[r2SCAN meta-GGA] AlFeIrRh in #216: electron occupation of the 3p subshell per aluminum atom = 2.4, normalized first moment of the occupied Al 3p projected density of states about EF = -4.77 eV
[r2SCAN meta-GGA] CuRhSr2 in #38: electron occupation of the 4d subshell per rhodium atom = 9.0, normalized first moment of the occupied Rh 4d projected density of states about EF = -1.55 eV, electron occupation of the 3d subshell per copper atom = 9.8, normalized first moment of the occupied Cu 3d projected density of states about EF = -2.85 eV
[r2SCAN+U] Ag2Pu2O7 in C2/m: electron occupation of the 4d subshell per silver atom = 9.8, occupied Ag 4d band center relative to the valence band maximum = -1.53 eV, electron occupation of the 6d subshell per plutonium atom = 1.5, occupied Pu 6d band center relative to the valence band maximum = -4.21 eV, electron occupation of the 5f subshell per plutonium atom = 4.8, occupied Pu 5f band center relative to the valence band maximum = -1.87 eV
[r2SCAN meta-GGA] Be3Cs2S4 in #72: electron occupation of the 5p subshell per cesium atom = 5.9, occupied Cs 5p band center relative to the valence band maximum = -7.90 eV, electron occupation of the 3p subshell per sulfur atom = 4.8, occupied S 3p band center relative to the valence band maximum = -1.79 eV
[r2SCAN meta-GGA] CoMgRuV in #216: electron occupation of the 3d subshell per vanadium atom = 3.9, normalized first moment of the occupied V 3d projected density of states about EF = -2.30 eV, electron occupation of the 3d subshell per cobalt atom = 7.9, normalized first moment of the occupied Co 3d projected density of states about EF = -1.88 eV, electron occupation of the 4d subshell per ruthenium atom = 7.7, normalized first moment of the occupied Ru 4d projected density of states about EF = -2.65 eV
[r2SCAN+rVV10] K5AgBi2 in R-3m: electron occupation of the 3p subshell per potassium atom = 6.0, occupied K 3p band center relative to the valence band maximum = -14.97 eV, electron occupation of the 4d subshell per silver atom = 9.9, occupied Ag 4d band center relative to the valence band maximum = -4.09 eV, electron occupation of the 6s subshell per bismuth atom = 1.8, occupied Bi 6s band center relative to the valence band maximum = -9.56 eV
[r2SCAN meta-GGA] Pd5Au4 in C2/m: electron occupation of the 4d subshell per palladium atom = 9.4, normalized first moment of the occupied Pd 4d projected density of states about EF = -2.00 eV, electron occupation of the 5d subshell per gold atom = 9.7, normalized first moment of the occupied Au 5d projected density of states about EF = -3.85 eV
[r2SCAN+rVV10] Fr2RbAsCl6 in Fm-3m: electron occupation of the 4p subshell per rubidium atom = 6.0, occupied Rb 4p band center relative to the valence band maximum = -9.30 eV, electron occupation of the 4s subshell per arsenic atom = 2.0, occupied As 4s band center relative to the valence band maximum = -8.92 eV, electron occupation of the 4p subshell per arsenic atom = 2.2, electron occupation of the 3p subshell per chlorine atom = 5.6
[r2SCAN meta-GGA] NbCo4Ga3 in R-3m: electron occupation of the 4d subshell per niobium atom = 4.3, normalized first moment of the occupied Nb 4d projected density of states about EF = -3.30 eV, electron occupation of the 3d subshell per cobalt atom = 7.9, normalized first moment of the occupied Co 3d projected density of states about EF = -1.98 eV, electron occupation of the 4s subshell per gallium atom = 1.1, normalized first moment of the occupied Ga 4s projected density of states about EF = -7.61 eV
[r2SCAN+rVV10] PdTe2 in #58: electron occupation of the 4d subshell per palladium atom = 9.2, normalized first moment of the occupied Pd 4d projected density of states about EF = -3.64 eV, electron occupation of the 5s subshell per tellurium atom = 1.9, normalized first moment of the occupied Te 5s projected density of states about EF = -12.03 eV, electron occupation of the 5p subshell per tellurium atom = 4.1, normalized first moment of the occupied Te 5p projected density of states about EF = -3.92 eV
[r2SCAN+rVV10] Ac2Cl2Si in #164: electron occupation of the 3p subshell per chlorine atom = 5.3, occupied Cl 3p band center relative to the valence band maximum = -4.95 eV
[r2SCAN meta-GGA] P2RhRuY in #119: electron occupation of the 3p subshell per phosphorus atom = 3.4, normalized first moment of the occupied P 3p projected density of states about EF = -5.67 eV